orthorhombic As1 Au2 Ba1 Se4 (I222) by r2SCAN+rVV10 → interband ε2 at 0.5 eV 0.17, interband ε2 at 0.75 eV 0.78, interband ε2 at 1 eV 1.7, interband ε2 at 1.25 eV 5.3, interband ε2 at 1.5 eV 5.6, interband ε2 at 2 eV 8.5